amorphous InGaZnO4 (a-InGaZnO4), Ga atom (bonded to 4 O; 2.85 Å from the defect) at an O vacancy holding one H (charge +1; as H on metal; the missing O was bonded to 1 In and 2 Zn; nearest metals Zn at 2.0 Å, In at 2.1 Å, Zn at 2.3 Å, Ga at 2.8 Å and Ga at 3.0 Å)
functional: r²SCAN
remark: such values missed their lab check; a learned potential made the glass
⁷¹Ga C_Q: 16.4 MHz
electric-field-gradient (EFG) asymmetry η: 0.48

iridium (Fm-3m, no. 225), freestanding (111) thin film (t = 0.67 nm), 3-atomic-layer-thick film
functional: RPBE on rescaled r2SCAN geometries
remark: not checked against measurements
per-atom excess energy E_exc vs. bulk (0 K): 0.570 eV per atom
excess energy per unit nominal surface area at 0 K: 2.09 J/m²

w-GaN:Sc with Sc at 8.33% of cation sites, (0001) film with εxx = εyy = 0% in the film plane, one Ga44Sc4N48 SQS supercell, all dipoles reversed together via the layered hexagonal structure
functional: r²SCAN
remark: the same calculation in r2SCAN+rVV10 missed its lab check; real films switch at far lower fields
intrinsic coercive field from max. dE/dP along the path, forward switching: 40.6 MV/cm
ideal coercive field from the steepest point of the switching energy profile, backward: 40.7 MV/cm

non-crystalline HfO2, reaction Hf-O + CH3OH → Hf-OCH3 + H-O of one molecule with one Hf-O bond, scission of a representative 2.2 Å bond, with 8 O around the attacked hafnium and 3 Hf around the leaving oxygen, whose other bonds lie 103° and 144° from it
functional: PBE0-D3(BJ) on r2SCAN+rVV10 geometries
remark: barely checked against measurements; a learned potential made the glass; other bonds change too; probably about 0.2 eV too low, to judge by coupled cluster on molecules; the search is unsure in glasses with a metal; includes the molecule's move from another atom, where it may react more easily; the attacked bond doesn't fully break
barrier height from the molecule's lowest-energy configuration adjacent to the bond: 2.10 eV

Ge–Si bond oxidation reaction between Ge(SiH3)(OH)2-SiH3 (cluster representation of SiGe) and the aqueous H2O2/NH3 system, +3 explicit H2O, [preassociated etchant] = 1 M, stepwise oxidation
functional: ωB97M-V/SMD//B3LYP-D4
remark: this method missed its lab check
G(product complex) − G(separated reactants) at 25 °C: -427.4 kJ mol⁻¹

tetragonal (P42/nmc) ZrO2 with Gd on 6.25% of the cation sites and Ta on 6.25% of the cation sites, stress-free, one quasi-random Zr28Gd2Ta2O64 cell
functional: GGA-PBEsol
remark: not checked against measurements
pseudocubic short-axis length: 5.081 Å
intermediate pseudocubic lattice parameter: 5.096 Å
max(apc, bpc, cpc): 5.187 Å

bare TiN(100), reaction [C4H7O]* + Mo(cht)(CO)3 → [C4H7O]Mo(cht)(CO)2* + CO (Mo(cht)(CO)3 = tricarbonyl(cycloheptatriene)molybdenum) at a full inhibitor layer of butanal (bound by butanal → C4H7O* + ½ H2; 5.6 per nm²), less one molecule per cell,, 1.78 nm² cell, gas at 10 Pa
functional: transition-state theory on optB88-vdW//r2SCAN+rVV10
remark: not checked against measurements; a spectator ligand has slipped on or left its metal; from a constrained structure, not a true saddle; with estimated vibrations
Arrhenius activation energy of the surface reaction starting from the adsorbed state at 250 °C: 1.86 eV
log10(k/s⁻¹) from the adsorbed state at 250 °C: -7.1
log10 of the reactive sticking probability at 250 °C: -18.5

the reaction CH3CHCH2* → CH2CHCH2* + H* on Co/Si-terminated CoSi(100) precovered with 15.4 Si per nm², 1.17 nm² cell
functional: harmonic transition-state theory on r2SCAN+rVV10//rev-vdW-DF2
remark: the same calculation in rev-vdW-DF2 missed its lab check on clean surfaces' barriers; the surface itself rearranges; the barrier may be too high, as the path starts above the reactants' lowest state; the layer rearranges into a higher form than its reference, and a lower one may exist; the slab's lower magnetic state isn't used
log10 of the rate constant of the forward reaction in s⁻¹ at 200 °C: -4.3
log10 of the rate constant of the forward reaction in s⁻¹ at 300 °C: -1.1
log10 of the rate constant of the forward reaction in s⁻¹ at 400 °C: 1.1

the transition state of the gas-phase oxidative addition Ru(chd)(CO)2 + H2 → RuH2(chd)(CO)2, singlet path, step 2 of 2; chd: 1,3-cyclohexadiene
functional: ωB97X-D3(BJ)
imaginary frequency magnitude: 72 cm^-1
q_Hirshfeld (first reactant fragment): 0.10 e

amorphous oxide with a metal composition of In:Ga:Zn = 4:1:1, O atom (bonded to 1 In, 2 Ga and 1 Zn at 1.83 to 2.39 Å), non-defective cell, melt-quench realization 1
functional: LAK on r2SCAN geometries
remark: such values missed their lab check; a learned potential made the glass
C_Q (e²qQ/h) of ¹⁷O: -3.60 MHz

w-Ga0.75Sc0.25N:Gd with Gd at 4.17% of cation sites, zero stress, single Ga34Sc12Gd2N48 SQS, monodomain state
functional: HSE
remark: the same calculation in r2SCAN+rVV10 missed its lab check
piezoelectric tensor component d33: 10.1 pm/V
piezoelectric tensor component d31: -4.0 pm/V
piezoelectric tensor component d15: -3.3 pm/V
d33,f piezo coefficient of a clamped thin film (c-axis direction): 6.38 pm/V

elementary step CH2C(C)CH2O* + O* → CH2C(C)CHO* + OH* on Ru(10-15)
functional: r2SCAN+rVV10//rev-vdW-DF2
remark: the same calculation in rev-vdW-DF2 missed its lab check
activation energy relative to the separately adsorbed reactants: 1.56 eV

W(NtBu)2(NMe2)2 adsorbed on hydroxylated anatase TiO2(001), with 4.7 terminal OH per nm², coverage 0.39 × 10¹⁴ cm⁻², molecular state
functional: rev-vdW-DF2//r2SCAN+rVV10
remark: not checked against measurements; the real surface's reconstruction is left out
adsorption energy E_ads (negative = exothermic): -1.21 eV

As substituting for Si at the Σ5 (310)[001] symmetric tilt grain boundary in fluorite NiSi2, substituting for Si 1.2 Å from the boundary plane, one solute atom per 0.92 nm²
functional: r²SCAN
remark: not checked against measurements
segregation energy relative to a substitutional site in bulk NiSi2 (negative = favorable segregation): -0.40 eV

a regular Si-O bond near the interface of HfO2/SiO2 on Si0.75Ge0.25(001) strained to Si, 0.5 Å into the amorphous SiO2 from interface 1, the upper (001) face of Si0.75Ge0.25 against SiO2, total charge 0, reaction: Si-O + H2 → Si-H + H-O
functional: r2SCAN + transition-state theory with a kT/h prefactor
remark: one path at one site in one model; may include a change elsewhere in the stack; the reactants have a lower arrangement; not checked against measurements
order of magnitude, log10(k/s⁻¹), of the forward rate with zero-point vibrational energy correction at 125 °C: -12.0
order of magnitude, log10(k/s⁻¹), of the forward rate with zero-point vibrational energy correction at 400 °C: -1.6

polar orthorhombic ZrO2 (space group 29) with cation-site Sc at 6.25% and compensating O vacancies on 1.56% of the O sublattice, (111) film, equibiaxial strain -1%, one SQS realization, cell contents Zr30Sc2O63
functional: r²SCAN
remark: not checked against measurements
average clamped static dielectric constant: 24.7
static dielectric constant normal to the film at fixed strain: 24.9
average high-frequency dielectric constant ε∞: 4.98
clamped static relative permittivity along a (long axis): 21.0
ε22^S (static): 25.9
static dielectric tensor component ε33 at fixed strain, with 3 along the polar axis c: 27.3

CNH(ads) → NH(ads) + C(ads) on mixed-terminated (Al/Sc) Al3Sc(111)
functional: harmonic transition-state theory on optB88-vdW//rev-vdW-DF2
remark: the same calculation in rev-vdW-DF2 missed its lab check on barriers; an adsorbed atom has sunk below the surface
log10 of the reverse reaction rate per site in s⁻¹ at unit coverages and 300 °C: -5.3

gas-phase dissociative electron attachment e⁻ + TiCp(OH) → Ti(OH) + Cp⁻
functional: B2GP-PLYP-D3(BJ)//ωB97X-D3(BJ)
remark: not checked against measurements; a ground state's spin is unsure
thermodynamic threshold (T = 0 K): 2.83 eV

amorphous Ga2O3 (a-Ga2O3), O atom (bonded to 4 Ga; to 3 Ga without the defect; 3.86 Å from the defect) at an O vacancy (charge +2; the missing O was bonded to 3 Ga; nearest metals Ga at 1.7 Å, Ga at 2.0 Å, Ga at 2.0 Å, Ga at 3.0 Å and Ga at 3.5 Å)
functional: LAK on r2SCAN geometries
remark: such values missed their lab check; a learned potential made the glass; includes a lasting rearrangement of the glass
C_Q (e²qQ/h) of ¹⁷O: -2.94 MHz

C2H6 on fluorinated α-Al2O3(0001), bridging F density 15.3 × 10¹⁴ cm⁻², coverage 0.73 × 10¹⁴ cm⁻², molecular state
functional: RPBE-D3//r2SCAN+rVV10
remark: not checked against measurements
adsorption energy E_ads (negative = exothermic): -0.19 eV

reaction RuH(CO)(g) + e⁻ → Ru(CO)(g) + H⁻(g)
functional: ωB97M-V//ωB97X-D3(BJ)
remark: not checked against measurements
thermodynamic threshold (T = 0 K): 2.03 eV

Ti(N(CH3)2)2Cl2 + Al(CH3)3 → Ti(N(CH3)2)2Cl + Al(CH3)3Cl (all species adsorbed on Al3Ti(110), Al termination)
functional: rev-vdW-DF2
remark: this method puts whole depositions too far uphill
ΔEr (each adsorbed species calculated separately): 0.42 eV

amorphous oxide with a metal composition of In:Ga:Zn = 2:1:2, O atom (bonded to 3 In; 3.89 Å from the defect) at an O vacancy holding one H (charge -1; as H on metal; the missing O was bonded to 1 In, 1 Ga and 1 Zn; nearest metals Ga at 1.8 Å, Zn at 2.0 Å, In at 2.5 Å, Zn at 3.0 Å and Zn at 3.3 Å)
functional: r²SCAN
remark: not checked against measurements; a learned potential made the glass; it may ionize in a larger cell; metals trap two of the electrons, and in HSE06 such forms are almost never as stable as charge +1; includes a lasting rearrangement of the glass; without the cell's charged background, about 0.2 eV higher per unit of positive charge; with the core hole its sign may differ
initial-state contribution to the O 1s binding energy shift from the average over O atoms in the defect-free film: -0.53 eV
ΔEB(O 1s, initial state) with respect to the same site in the defect-free cell: 0.17 eV

tetragonal HfO2:C (P42/nmc, C at 6.25% of cations), fully relaxed, single Hf30C2O64 SQS
functional: GGA-PBEsol
remark: the same calculation in r2SCAN+rVV10 missed its lab check; the tetragonal cell is distorted, and is tetragonal only on average; the cell is held, and may deform if free
average clamped static dielectric constant: 33.8
ε_min^S (static, smallest principal value): 23.0
middle eigenvalue of the static dielectric tensor at fixed strain: 35.5
highest principal static k value at fixed strain: 43.0

zinc-blende Si0.5Ge0.5, B–vacancy complex (B_Ge–V_Si), an ordered alloy, charge -1, spin 1, about C3v symmetry, nucleus: Ge with 4 Si at 2.40 to 2.41 Å, 4.08 Å from the atom with the most spin, mean of 3 alike
functional: DD-PBE0 on HSE06 geometries
remark: the ground state is unsure; the isotropic part lacks core polarization
isotropic ⁷³Ge hyperfine constant: -4.00 MHz
anisotropic ⁷³Ge hyperfine coupling constant b (A∥ = a + 2b): -0.77 MHz

silicon carbide (P63mc, no. 186), S substituting for C at the (0001) triple Shockley-type stacking fault, (5,3) in Zhdanov notation,, 4H polytype, Zhdanov notation read toward the Si face, charge state 0, relative to the same defect at the bulk h site
functional: r2SCAN (VASP)
remark: not checked against measurements; the charge may not stay on the guest; a lower structure may be missing
E_seg (cubic stacking, 0.9 Å from the fault midplane toward the cation face): -0.403 eV
E_site (cubic stacking, 1.6 Å from the fault midplane toward the anion face): -0.726 eV
E_seg (hexagonal stacking, 3.5 Å from the fault midplane toward the cation face): -0.330 eV
E_site (cubic stacking, 4.1 Å from the fault midplane toward the anion face): -0.818 eV
E_seg (cubic stacking, 13.5 Å from the fault midplane toward the cation face): 0.069 eV

reaction Mo(PhEt)2* → Mo(PhEt)* + PhEt* on Mo(321), PhEt: ethylbenzene
functional: harmonic transition-state theory on r2SCAN+rVV10//rev-vdW-DF2
remark: the same calculation in rev-vdW-DF2 missed its lab check on barriers; the barrier may be too low, as DFT didn't follow the whole path
log10 of the rate constant of the forward reaction in s⁻¹ at 200 °C: 8.8
log10 of the rate constant of the forward reaction in s⁻¹ at 300 °C: 9.6
log10 of the rate constant of the forward reaction in s⁻¹ at 400 °C: 10.1
log10 of the reverse reaction rate per site in s⁻¹ at unit coverages and 300 °C: 4.7
log10 of the reaction probability per gas-surface collision at 300 °C: 0.0

clean RuAl(110) slab, C atom (bonded to 2 H and 2 C; one of 2 alike) of intact adsorbed BuSH, 1.00 nm⁻² coverage
functional: r2SCAN ΔSCF on r2SCAN+rVV10 geometries
remark: its lab check passed, but had no case like this; at best metastable, as a reacted form is lower; the hole is probably overscreened in this small cell; a charge-transfer final state, so the main line may lie higher
C 1s BE (vs. EF, one-point calibration to experiment): 285.44 eV

gas-phase ion-pair formation e⁻ + GeH3(OSiMe3) → GeH2(OSiMe3)⁺ + H⁻ + e⁻
functional: r2SCAN-D4//ωB97X-D3(BJ)
remark: not checked against measurements
thermodynamic threshold (T = 0 K): 9.82 eV

gaseous PCl2(NHMe), name: dichloro(methylamino)phosphine
functional: binary-encounter-Bethe (BEB) theory on Hartree-Fock orbitals with an ωB97M-V threshold
remark: not checked against measurements
total EI cross section (70 eV): 14.1 Å²
total EI cross section (100 eV): 13.6 Å²
total EI cross section (200 eV): 10.6 Å²
total EI cross section (500 eV): 6.16 Å²
total EI cross section (1000 eV): 3.70 Å²

the gas-phase dissociative ionization e⁻ + SiMeI → SiMe + I⁺ + 2 e⁻
functional: B2GP-PLYP-D3(BJ)//ωB97X-D3(BJ)
remark: not checked against measurements
thermodynamic threshold (T = 0 K): 13.33 eV

clean Si(001)-2×1 with rebonded SB steps, reaction Ge2H6(g) → Ge2H5* + H* (dissociative adsorption) at two neighbouring rebonded atoms at a step's foot (bare Si and bare Si), 4.73 nm² cell
functional: transition-state theory on HSE06-D3(BJ)//r2SCAN+rVV10
remark: r2SCAN+rVV10 missed its lab check on barriers; the steps were kept buckled, though a level form with spins is lower in some methods
log rate (base 10, s⁻¹ per free site) with the gas at 1 Torr as the initial state, at 1000 °C: 4.4